DFT results

Formula, Space group, Case, Theory, Remark, Surface energy [J/m²]
Tl5BiSe4, C2/m, "(010) surface, 8.6 Å film", DFT-r2SCAN, doubtful: it includes the strain energy of another functional's geometry, 0.27
Be2SrPAs, #107, "(100) facet, 3.7-Å-thick slab", DFT-r2SCAN, "doubtful: the cells may differ in a second way, such as a distortion that only some of them made, so their differences needn't come from the stated change", 0.60
Mg-La-Al compound Mg4La5Al, #123, "(110) facet, 8.2-Å-thick slab", DFT-PBEsol, -, 0.88
Hf6GaP2, P-62m, "(10-10) surface, 12.3 Å film", SevenNet-0 (machine-learned potential), -, 1.57
Sc2Ga3AlN6 (scandium gallium aluminum nitride), #12, "(100) facet, 9.1-Å-thick slab", DFT-r2SCAN, -, 2.21
YAgAl4Ge2 (yttrium silver aluminum germanide), #166, "(10-10) facet, 3.6-Å-thick slab", DFT-r2SCAN, -, 1.20
Li9BiSb2 (lithium bismuth antimonide), #71, "(001) facet, 20.8-Å-thick slab", DFT-PBEsol, -, 0.61
ReTl2Cl2Br4, #12, "(110) facet, 11.5-Å-thick slab", DFT-r2SCAN, not the ground state, 0.07